DFT results

Within r2SCAN, Cu₄AgPd₂In₃Sn₂ (space group Cm) is found to have an average bond length from Pd to its 10 closest atoms of 2.818 Å.

PdPtSi₂ (space group Pmn2₁) was studied in r2SCAN, where its average bond length from Pd to its 10 closest atoms equals 2.671 Å.